First-principles data

Measurements on Ge3N4 (amorphous) find a static permittivity of 8 (CVD film). According to PBEsol, phenacite-type Ge3N4 (+1.5% isotropic strain within the (0001) plane) has a static ε_r of 10.2.